DFT results

Ga2AlAs2Sb (space group Pmn21), (100) surface, 4.1 Å film / HSE06@PBE / computed E<sub>g</sub>: 2.18 eV
vanadium dioxide, film, in (100) orientation,, around 11 Å in thickness / HSE06+D3(BJ)-ATM / computed E<sub>g</sub>: 0.00 eV